[r2SCAN+rVV10] PdAu2Bi6 (space group P21/c): occupation n_4d per Pd atom = 9.3, E_F-referenced center of mass of the occupied Pd 4d partial DOS = -3.33 eV, occupation n_5d per Au atom = 9.6, E_F-referenced center of mass of the occupied Au 5d partial DOS = -4.90 eV, occupation n_6s per Bi atom = 1.9, E_F-referenced center of mass of the occupied Bi 6s partial DOS = -10.96 eV
[r²SCAN] GdZnSn2 (space group P4/nmm): mean Bader basin volume V_Bader of Gd = 19.0 Å3, mean Bader basin volume V_Bader of Zn = 17.5 Å3, mean Bader basin volume V_Bader of Sn = 28.9 Å3
[r²SCAN] ZrCo2Zn (space group Fm-3m): T_N = 497 K, mean-field transition temperature T_MF = 634 K, Θ_CW = -590 K, total magnon bandwidth W_mag = 601 meV, highest magnon speed = 190 km s⁻¹
[r2SCAN+rVV10 shifted to the HSE06 gap] YZnInSe3 (space group Cmcm): refractive index n_a at 589 nm = 3.12, refractive index n_b at 589 nm = 3.18, real part of the refractive index for E ∥ c at 589 nm = 3.05